Task: estimate the r2SCAN+U+rVV10 shifted to the HSE06 gap result for Na$_{3}$In$_{3}$CrBr$_{8}$ (C2/m).
Answer: optical absorption edge at 1 μm⁻¹ (direct transitions only) 2.81 eV, calculated E$_{onset}$ − E$_{g}$ 0.15 eV, optical absorption edge at 10 μm⁻¹ (direct transitions only) 4.71 eV, coefficient of direct absorption for 589 nm light 0.00 per μm and ideal solar cell efficiency η (thickness L = 0.5 μm, direct absorption) 3.0 %

Task: estimate the DFT (r2SCAN) result for Ta6C5 (C2/m).
Answer: stiffness coefficient c$_{44}$ 202 GPa, stiffness coefficient c$_{55}$ 215 GPa, stiffness coefficient c$_{66}$ 178 GPa, stiffness coefficient c$_{15}$ -32.2 GPa, stiffness coefficient c$_{25}$ 31.7 GPa and stiffness coefficient c$_{35}$ 0.6 GPa